Calculated properties

Q: What does HSE06 give for Hg3Zn4Te7 (space group Cm)?
A: The density is 6.604 g cm⁻³, the avg. NN distance rNN is 2.699 angstrom, the cell parameter a is 14.81 angstrom, the lattice parameter b is 4.465 angstrom, the unit-cell parameter c is 13.43 angstrom and the conventional unit cell angle β is 95.94 deg.

Q: What does r2SCAN give for Co2PtNi2Al5 (space group I4mm)?
A: The density is 7.681 g cm⁻³, the avg. NN distance rNN is 2.476 angstrom, the cell parameter a is 4.025 angstrom and the unit-cell parameter c is 30.17 angstrom.

Q: What does r2SCAN give for Pt2Zn (space group P6_3/mmc)?
A: The density is 17.09 g cm⁻³, the avg. NN distance rNN is 2.574 angstrom, the cell parameter a is 4.355 angstrom, the unit-cell parameter c is 5.390 angstrom and the mean distance d_avg of the 11 nearest atoms from the Zn site is 2.732 angstrom.

Q: What does r2SCAN give for MgNiSn2O6 (space group R3) (spins alternating (10-11) planes)?
A: The density is 6.180 g cm⁻³ and the avg. NN distance rNN is 2.037 angstrom.

Task: estimate the r2SCAN result for Ti2TaMo5 (space group P4_2/mmc).
Answer: density 9.867 g cm⁻³, avg. NN distance rNN 2.741 angstrom, cell parameter a 6.335 angstrom and unit-cell parameter c 6.344 angstrom

Q: What does r2SCAN give for Ta2NbMo3 (space group R-3m)?
A: The density is 11.85 g cm⁻³, the avg. NN distance rNN is 2.780 angstrom, the cell parameter a is 5.244 angstrom, the unit-cell parameter c is 13.10 angstrom and the mean distance d_avg of the 16 nearest atoms from the Ta site is 3.130 angstrom.

Task: estimate the r2SCAN result for Sr2Ir4CuSb3 (space group P-4m2).
Answer: density 10.90 g cm⁻³, avg. NN distance rNN 2.749 angstrom, cell parameter a 4.366 angstrom and average distance from the Ir site to the atoms in its nearest-neighbour shell 2.617 angstrom

Q: What does r2SCAN give for LuMgSn2 (space group P4/nmm)?
A: The density is 7.528 g cm⁻³, the avg. NN distance rNN is 3.040 angstrom, the cell parameter a is 4.345 angstrom, the unit-cell parameter c is 10.20 angstrom and the mean distance d_avg of the 12 nearest atoms from the Mg site is 3.171 angstrom.

Task: estimate the PBEsol result for CrPd2 (space group Fmmm).
Answer: density 10.62 g cm⁻³, avg. NN distance rNN 2.630 angstrom, cell parameter a 3.818 angstrom, lattice parameter b 3.822 angstrom, unit-cell parameter c 11.35 angstrom and mean distance d_avg of the 12 nearest atoms from the Pd site 2.713 angstrom

Q: What does r²SCAN+rVV10 give for Ge2Sb2Se5 (space group P3m1)?
A: The density is 5.870 g cm⁻³, the avg. NN distance rNN is 2.742 angstrom, the cell parameter a is 3.911 angstrom and the unit-cell parameter c is 33.47 angstrom.

Task: estimate the r²SCAN+D3(BJ) result for AgTeO3 (space group C2/m).
Answer: density 5.857 g cm⁻³, avg. NN distance rNN 1.925 angstrom, cell parameter a 6.291 angstrom, lattice parameter b 7.650 angstrom, unit-cell parameter c 7.295 angstrom and conventional unit cell angle β 113.7 deg

Q: What does HSE06 give for SrAuS2 (space group C2/m)?
A: The density is 5.809 g cm⁻³, the avg. NN distance rNN is 2.507 angstrom, the cell parameter a is 8.071 angstrom, the lattice parameter b is 11.51 angstrom, the unit-cell parameter c is 4.292 angstrom and the conventional unit cell angle β is 90.43 deg.